At the r2SCANh level, InBAl2As4 [No. 6] shows a calculated E_g^dir of 1.328 eV.
According to GGA-PBEsol, LaY3O6 [No. 146] (ε_biax = +2.4% in the (0001) plane, all other strains zero) has an electron band mass of 0.52 m_0.
According to MACE-MPA-0 (machine-learned potential), Sc3Al2BN6 [No. 12] has an E_form of -1.22 eV/atom.
At the rigid-ion Morse (force field) level, Ca2SnZrO6 [No. 225] (P = 10 GPa) shows a lowest optical phonon frequency at Γ (imaginary shown as negative) of -241.3 cm⁻¹.
At the r2SCAN+rVV10 level, NiO [Fm-3m] (remark: not the ground state) shows a net magnetic moment μ of 1.00 Bohr magnetons per atom.
At the r2SCAN+D3(BJ) level, ordered Cd0.5Hg0.5S0.5Se0.5 [No. 156] (+0.75% uniaxial strain parallel to [11-20]) shows a calculated band gap E_g of 0.16 eV.
At the PET-OMat-S (machine-learned potential) level, Mg2Mn2N [No. 123] (remark: not the ground state) shows an elastic modulus C44 of 61.90 GPa, a ν_VRH of 0.206, a longitudinal wave velocity of the polycrystalline aggregate of 5.628 km/s, a transverse elastic wave velocity in the polycrystal of 3.424 km/s and a Debye temperature derived from elastic moduli of 465.3 K.
At the PET-OMAD-S+D3(BJ) (machine-learned potential) level, GaAl6PAs6 [No. 44] shows an E_form of -0.36 eV/atom.
At the PBE+D3 level, Ag5As [R32] (+1.6% biaxial strain in the (0001) plane, other dimensions held) shows a Fermi-level density of states of 0.208 states/eV per atom.
According to GGA-PBEsol, MgFeF4 [Cmmm] (-2.25% uniaxial strain along [001]) has a volume per atom of 11.5 Å3/atom.
At the PBE+U level, EuPrCuS3 [No. 62] shows an E_form of -1.90 eV/atom.
According to SCAN, MgSc2C2 [P-6m2] (remark: doubtful: it includes the strain energy of another functional's geometry) has an E_form of 0.01 eV/atom.
According to LDA, Fe7Co [Cmmm] has a density of states within about 0.2 eV of the Fermi energy of 0.966 states/eV per atom, a DOS spin polarization near E_F of 16.92 % and a largest single-site spin moment (m_max) of 2.454 μ_B.
According to r²SCAN, CoPSe3 [No. 148] (remark: doubtful: the average over energy may be far from the value at the Fermi level itself, and can even change the other way) has a density of states within about 0.2 eV of the Fermi energy of 0.223 states/eV per atom.
According to MACE-MPA-0 (machine-learned potential), InSc2AlN4 [P3m1] has a shear modulus (VRH average) of 53.75 GPa, a VRH Young's modulus of 143.1 GPa, an elastic modulus C11 of 221.6 GPa, an elastic modulus C12 of 116.3 GPa, an elastic modulus C13 of 107.8 GPa and an elastic modulus C33 of 177.6 GPa.
At the r²SCAN level, TaVMoC2 [No. 160] shows a volume per atom of 11.5 Å3/atom.
At the MACE-MPA-0 (machine-learned potential) level, HfNb3O8 [Immm] shows a K_0 of 224 GPa.
At the SevenNet-l3i5+D3(BJ) (machine-learned potential) level, ordered GaP0.5As0.5 [No. 115] shows a K_0 of 72 GPa.
According to PW91, CaHf2W2S6 [No. 123] has a density of states within about 0.4 eV of the Fermi energy of 0.314 states/eV per atom.
According to PET-OMat-S (machine-learned potential), ordered W0.5Mo0.5O3 [No. 123] (P = 2.5 GPa) has a volume per atom of 14.0 Å3/atom.
At the MACE-MPA-0 (machine-learned potential) level, Sc2PI3 [No. 123] shows a lowest optical phonon frequency at Γ (imaginary shown as negative) of -96.22 cm⁻¹.
At the PET-OMAD-S (machine-learned potential) level, Bi2ScAlO6 [P4/mmm] (at 6 GPa) shows a volume per atom of 11.4 Å3/atom.
According to PET-MAD-S 1.6 (machine-learned potential), In4Sb3I3 [No. 10] has a volume per atom of 34.8 Å3/atom.
At the HSE06@PBE level, GaBP2 [No. 156] (+1% uniaxial strain parallel to [0001]) shows a calculated E_g^dir of 1.820 eV.